[LAK with a full core hole on r2SCAN geometries] InGaZnO4 in the amorphous state, O atom (neighbours Zn at 1.96 Å (which has 5 O), In at 2.04 Å (5 O), In at 2.13 Å (6 O)), no defects, quench no. 1, restructured to lower energy, spectral broadening 1 eV, energy calibration based on the experimental peak position of ZnO (remark: not checked against measurements; a learned potential made the glass): O K-edge XANES peak height (absolute cross section, peak 1 of 2) = 0.97 Mb, O K-edge XANES peak height (absolute cross section, 2nd of 2 peaks) = 0.69 Mb